First-principles data

| Crystal | Symmetry | System | Functional | Remark | Result |
|---|---|---|---|---|---|
| Hf<sub>3</sub>Zr<sub>3</sub>MnSn<sub>2</sub> | P-62m | substitutional arsenic on the tin site, 25% As substitution | rev-vdW-DF2 | - | electronic density of states near the Fermi level (within about 0.4 eV) 1.007 states/eV per atom |
| Hf<sub>2</sub>Pd<sub>3</sub>In | P-3m1 | substitutional cadmium on the indium site, 1 of 6 replaced | SG4 | - | electronic density of states near the Fermi level (within about 0.4 eV) 0.631 states/eV per atom |
| NiCu<sub>6</sub>Al | P4/mmm | - | HSE06 | - | electronic density of states near the Fermi level (within about 0.4 eV) 0.279 states/eV per atom |
| MoCu<sub>3</sub>Se<sub>4</sub> | P-43m | neutral copper on the selenium site, 32-atom host supercell | HSE06 | - | electronic density of states near the Fermi level (within about 0.4 eV) 0.423 states/eV per atom |
| Mg<sub>6</sub>ZnIn<sub>2</sub> | P-62m | neutral magnesium monovacancy (12-fold site), 27-atom host supercell | PBEsol | - | electronic density of states near the Fermi level (within about 0.4 eV) 0.408 states/eV per atom |
| Hf<sub>3</sub>InN<sub>2</sub> | P6<sub>3</sub>/mmc | - | v2-sregTM | - | electronic density of states near the Fermi level (within about 0.4 eV) 0.434 states/eV per atom |
| In3Se4 | P-43m | P substituting for Se, 1 in 16 | optPBE-vdW | - | electronic density of states near the Fermi level (within about 0.4 eV) 0.286 states/eV per atom |
| NbIrCo<sub>4</sub> | F-43m | neutral carbon in an interstitial position, 24-atom host supercell | PBEsol | - | electronic density of states near the Fermi level (within about 0.4 eV) 1.334 states/eV per atom; spin polarisation near the Fermi level -33.44 %; net magnetic moment of the simulation cell (spin only) 15.68 μB; highest spin moment of any atom 1.181 μB |
| YCu4Ga6 | P-6m2 | Si substituting for Ga (12-fold site), 16.7% Si | r2SCAN+SOC | - | electronic density of states near the Fermi level (within about 0.4 eV) 0.280 states/eV per atom |
| Pd<sub>2</sub>Sn | P-62m | - | HISS | - | electronic density of states near the Fermi level (within about 0.4 eV) 0.212 states/eV per atom |
| Ta<sub>3</sub>V<sub>8</sub>Au | P3m1 | substitutional scandium on the tantalum site (next to 3 Au, 1 Ta and 12 V), 16.7% Sc substitution | r2SCAN+rVV10 | - | electronic density of states near the Fermi level (within about 0.4 eV) 0.948 states/eV per atom |
| TaMo<sub>3</sub>Se<sub>7</sub>Te | P3m1 | - | MS0 | - | electronic density of states near the Fermi level (within about 0.4 eV) 0.247 states/eV per atom |
| Ta<sub>3</sub>Si<sub>5</sub>C<sub>8</sub> | P3m1 | substitutional germanium on the carbon site (site 3 of 8), 12.5% Ge substitution | LDA | - | electronic density of states near the Fermi level (within about 0.4 eV) 0.330 states/eV per atom |
| Ca2Pd3Au | R-3m | neutral Au-on-Pd antisite, 24-atom cell | r²SCAN | - | electronic density of states near the Fermi level (within about 0.4 eV) 0.383 states/eV per atom |
| Ca3TlN | Pm-3m, no. 221 | neutral Ca antisite on the Tl site, 40 atoms/cell | LDA | doubtful | electronic density of states near the Fermi level (within about 0.4 eV) 0.644 states/eV per atom |
| Ba<sub>2</sub>Al<sub>3</sub> | P-1 | substitutional zinc on the aluminum site (site 1 of 2), 1 of 18 replaced | PBEsol | - | electronic density of states near the Fermi level (within about 0.4 eV) 0.635 states/eV per atom |